Calculated properties

a-HfO2 with a surface OH coverage of 6.7 per nm², reaction O-H* + Hf(NMe2)4 → O-Hf(NMe2)3* + HNMe2 (Hf(NMe2)4 = tetrakis(dimethylamido)hafnium) at a full inhibitor layer of butyl(dimethylamino)dimethylsilane (bound by SiMe2(nBu)(NMe2) + H* → SiC6H15* + C2H7N; 2.5 per nm²), less one molecule per cell,, 1.19 nm² slab cell, gas phase at 10 Pa; transition-state theory on r2SCAN+rVV10 (remark: not checked against measurements; one patch of a glass that a learned potential made; with estimated vibrations); log10 of the net rate per site in s⁻¹ at 150 °C, for this reaction in the absence of competing ones 0.6; log10 of the net rate per site in s⁻¹ at 250 °C, for this reaction in the absence of competing ones -0.8; log10 of the net rate per site in s⁻¹ at 350 °C, for this reaction in the absence of competing ones -1.7
a-SiO2 with a surface OH coverage of 4.1 per nm², reaction [C2F3O2]* + HfCp(NMe2)3 → NMe2* + [C2F3O2]Hf(C5H5)(NMe2)2 (HfCp(NMe2)3 = (cyclopentadienyl)tris(dimethylamido)hafnium) at a full inhibitor layer of CF3COOH (bound by CF3COOH + OH* → C2O2F3* + H2O; 3.4 per nm²), less one molecule per cell,, 1.45 nm² supercell; optB88-vdW//r2SCAN+rVV10 (remark: not checked against measurements; one patch of a glass that a learned potential made; the slab has a lower form); apparent activation energy relative to the separated reactants 0.45 eV; reaction barrier from the adsorbed state 1.55 eV; reaction energy from the separated reactants to the adsorbed products -1.76 eV; reaction energy from the separated reactants to the separated products -0.79 eV
clean (111) facet of Cu, reaction C8H20NSi* + H2 → SiMe2(nBu)(NMe2) + H* at a full inhibitor layer of butyl(dimethylamino)dimethylsilane (bound by SiMe2(nBu)(NMe2) → SiC8H20N* + ½ H2; 1.3 per nm²), 1.48 nm² slab cell, gas phase at 10 Pa; transition-state theory on r2SCAN+rVV10 (remark: this method missed its lab check on layers' densities and losses); base-10 logarithm of the product desorption rate constant in s⁻¹ at 250 °C 5.5; log10 of the reactive sticking probability at 250 °C -7.8
amorphous Al2O3 with 7.2 OH per nm², carrying the product of O-H* + Ru(EtCp)(dmpd) → O-Ru(EtCp)* + Hdmpd, reaction Ru(EtCp)* + H2 → RuH(EtCp)* + H* (with that H on an atom that held the fragment), 1.11 nm² cell, gas at 10 Pa; transition-state theory on HSE06-D3(BJ)//r2SCAN+rVV10 (remark: not checked against measurements; a bond of the adsorbed molecule is much longer than in the gas; one patch of a glass that a learned potential made; the product can fall back, so it assumes a further step that takes 1 s; the slab has a lower form); log10 of the net rate per site in s⁻¹ at 150 °C, for this reaction in the absence of competing ones -12.4; log10 of the net rate per site in s⁻¹ at 250 °C, for this reaction in the absence of competing ones -12.1; log10 of the net rate per site in s⁻¹ at 350 °C, for this reaction in the absence of competing ones -11.9; log10 of the net rate per site in s⁻¹ at 450 °C, for this reaction in the absence of competing ones -11.7
bare TiC(100), reaction Ru(EtCp)2 → C14H17Ru* + H* (by C-H scission; Ru(EtCp)2 = bis(ethylcyclopentadienyl)ruthenium) at a full inhibitor layer of butanethiol (bound by BuSH → C4H9S* + H*; 2.5 per nm²), 1.21 nm² cell; optB88-vdW//r2SCAN+rVV10 (remark: not checked against measurements); reaction energy from the separated reactants to the adsorbed products 0.46 eV
hydroxylated monoclinic ZrO2 (-111) surface with a bridging OH density of 4.5 nm⁻², reaction [C4H9S]* + MoO2Cl2 → Cl* + [C4H9S]MoO2Cl* at a full inhibitor layer of butanethiol (bound by BuSH + OH* → C4H9S* + H2O; 3.0 per nm²), 1.33 nm² supercell; r2SCAN+rVV10 (remark: not checked against measurements); reaction energy from the separated reactants to the separated products 0.10 eV
clean (111) facet of Ir, reaction HfCp(NMe2)3 → C11H22HfN3* + H* (by C-H scission; HfCp(NMe2)3 = (cyclopentadienyl)tris(dimethylamido)hafnium), 1.02 nm² supercell; r2SCAN+rVV10 (remark: crowded by its periodic images); C–H separation at the saddle point for the bond that breaks 1.32 Å; lower bound on the magnitude of the imaginary vibrational frequency at the transition state 508 cm⁻¹; ΔE_ZPE of the transition state with respect to the isolated reactants -0.13 eV
amorphous Ta2O5 with 4.7 OH per nm², reaction O-[C3H9Si]* + MoCl5 → O-MoCl4* + [C3H9Si]Cl at a full inhibitor layer of (dimethylamino)trimethylsilane (bound by SiMe3(NMe2) + H* → SiC3H9* + C2H7N; 3.9 per nm²), 1.27 nm² cell, gas at 10 Pa; transition-state theory on r2SCAN+rVV10 (remark: not checked against measurements; a higher saddle may lie on the way; an unconfirmed saddle; one patch of a glass that a learned potential made; other bonds change too; the slab has a lower form; with estimated vibrations); log10 of the net rate per site in s⁻¹ at 550 °C, for this reaction in the absence of competing ones -15.2